Simulation summary

At the r2SCAN meta-GGA level, CsRb3Ba4As2Sb2 in I4mm shows a formation energy referenced to the P4mm phases of Cs2Ba2AsSb and Rb2Ba2AsSb of 0.784 meV atom⁻¹.